First-principles data

Formula & System & Functional & Remark & Result \\
\hline
single carbon atom substituted into the molybdenum lattice 5.2 Å beneath the (111) face & relaxed C position: off-site & BEEF-vdW on rescaled rev-vdW-DF2 geometries & the same calculation in rev-vdW-DF2 missed its lab check on pure metals & substitution energy (C taken from gaseous CH4 minus 2 H2, Mo returned to solid Mo) 4.01 eV \\
As in place of one Al atom in the top plane of the Al/Ni-terminated NiAl(110) surface & - & rev-vdW-DF2 & this method missed its lab check on pure metals & substitution energy (As taken from gaseous AsH3 minus 3/2 H2, Al returned to solid Al) -0.57 eV; segregation energy (from the like site 4.2 Å deep, negative if this site is favored) -1.45 eV \\